With PBEsol, we obtain for a (100) superlattice of rutile TiO2 and HfO2 (7 and 1 cation planes in turn, stress-free, space group P2) (remark: not checked against measurements; the rutile cell can't hold a distortion that may lower it) a lowest optical phonon frequency at q = 0 (48-atom cell, no non-analytic correction) of 57 1/cm and a Gamma-point frequency of the top optical branch (48-atom cell, nonanalytic term omitted) of 817 1/cm. Calculations on a W-for-In substitution complexed with a Sn-for-In substitution in indium gallium zinc oxide (InGaZnO₄) in P2/m (cation-ordered, two In sites, one 6-fold O-coordinated at a mean 2.19 Å, the other 6-fold O-coordinated at a mean 2.19 Å, total moment 1 μB (charge +3) and 2 μB (charge +2), metastable at charge +3) with HISS (remark: the pair isn't bound at some charges; such values missed their lab check) yield a FWHM at 0 K of the luminescence from hole capture by a centre of charge +2 of 0.49 eV. Calculations on one H2 molecule in amorphous GeSe2 (at one cell's bottleneck, centred 2.21 Å from the nearest atom of the undisturbed glass, closest contact H to Se 2.72 Å) with r2SCAN+rVV10 (remark: not checked against measurements; a learned potential made the glass) yield a permeation energy barrier ΔE_perm (top of the easiest pathway through the glass, with the free gas as zero) of 0.33 eV, a diffusion activation energy E_D (maximum along the most favourable pathway through the glass, measured from the most stable site) of 0.44 eV and a zero-point energy correction to the permeation barrier of 0.08 eV. Calculations on monolayer GaSe-type AlSe on a polar monolayer of α-In2Se3-type Ga2Se3 (1×1 on 1×1 cells, the polar layer strained to fit, the polar layer's dipole towards GaSe-type AlSe, which lies on its fourfold side) with optB86b-vdW (remark: not checked against measurements) yield an energy of the valence band top measured from the vacuum level above of -4.860 eV and a conduction band edge with respect to the vacuum level above the slab of -4.075 eV. Calculations on Au on Ga's site in beta-Ga2O3 in C2/m (on the Ga site with 6 O neighbours at a mean 2.00 Å, net spin 1 μB at charge -1 and 0 μB at charge -2) with r2SCAN (remark: it has rearranged away from the named sites; one vibration describes it poorly; from an extrapolated curve; such values missed their lab check) yield a Huang–Rhys factor in charge state -2, starting from the geometry of charge state -1 of 110. Calculations on a Ga atom (neighbours O at 1.85, 1.87, 1.88 and 2.24 Å; H at 1.71 Å; nearest metal In at 3.02 Å; 1.71 Å from the defect) at an O vacancy holding two H (charge 0; as two H on metals; the missing O was bonded to 1 In and 2 Ga; nearest metals Ga at 2.1 Å, In at 2.1 Å, Ga at 2.4 Å, Ga at 3.2 Å and In at 3.7 Å) in amorphous In-Ga-Zn oxide (In:Ga:Zn = 3:2:1) with r2SCAN (remark: not checked against measurements; a learned potential made the glass; with the core hole its sign may differ) yield a Ga 1s BE shift (initial state only) vs. mean Ga BE of the defect-free film of 0.16 eV and an initial-state gallium 1s core-electron binding energy minus that of the same atom without the defect of 0.18 eV. With r2SCAN on r2SCAN+rVV10 geometries, we obtain for a C atom (bonded to 3 H and Si; C-Si 1.87 Å) of intact adsorbed SiMe3(NMe2) on bare (10-10) β-Si₃N₄ (adsorbed at a surface density of 0.76 × 10¹⁴ per cm²) (remark: a bond of the surface opens) an atoms-in-molecules (AIM) charge on C in the ground state of -0.74 e, a final-state partial charge on C from Bader analysis, including the charge of the core hole of -1.41 e and a number of electrons gained by the adsorbate on core-hole formation from Bader analysis, which overestimates the charge transfer of 0.10. Calculations on a S interstitial defect in titanium silicide (Ti₅Si₃) in P6₃/mcm (S at its preferred site, with 6 Ti in its coordination shell) with r2SCAN yield a q_Bader(S) of -1.52 e and a sulfur atomic volume V from Bader partitioning of 18.1 Å^3.